First-principles data

crystal  space group  method  remark  ΔE_f [eV per atom]
NiPt3Si4  Pmc2_1  SevenNet-l3i5 (machine-learned potential)  -  -0.64
NbTaAgLiO6  C2  DFT-r2SCAN  doubtful: it includes the strain energy of another functional's geometry  -2.44